Calculated properties

Calculations on Pt substituting for Lu in LuVO4 (C2/c) (1 in 4) with HSE yield a substitution energy of 11.35 eV.
With HSE06+D3, we obtain for a sheet of HfZrS2Se2 (Cm) (3 layers) (remark: doubtful: the step to a band edge, which was taken from another method's bands, may not hold here) an electron affinity of 4.93 eV.